Calculated properties

c-BN, substitutional chromium on the boron site, charge -1, spin 2, about Cs symmetry, nucleus: B with 4 N at 1.50 to 1.59 Å, 2.59 Å from the atom with the most spin; PBEsol on HSE06 geometries; isotropic hyperfine parameter a for ¹¹B: 2.37 MHz; b(¹¹B) (A∥ = a + 2b): 1.16 MHz; N↑ − N↓ in the atom's Voronoi cell: 0.019 electrons